Simulation summary

* unmodified (-111) face of monoclinic-phase HfO2, ligand transfer O* + GeF4 → O-GeF3* + F*, which hands F to a top Hf atom (originally bonded to 6 O), 1.31 nm² slab cell: r2SCAN+rVV10 (remark: the saddle covers only a later part of the step) Bader charge of the reacting Hf atom at the transition state 2.77 e, Bader charge of the reacting O atom at the transition state -1.28 e, Bader charge of the reacting Ge atom at the transition state 2.65 e, Bader charge of the reacting F atom at the transition state -0.74 e
* (100) surface of HfF4, ligand transfer F* + TiCl4 → Cl* + TiFCl3, which hands Cl to a top Hf atom (originally bonded to 6 F; already with 2 Cl in place of as many F), 1.52 nm² slab cell: r2SCAN+rVV10 (remark: other bonds change too; the saddle may be that of another motion) Bader charge of the reacting Hf atom at the transition state 2.75 e, Bader charge of the reacting F atom at the transition state -0.75 e, Bader charge of the reacting Ti atom at the transition state 2.09 e, Bader charge of the reacting Cl atom at the transition state -0.61 e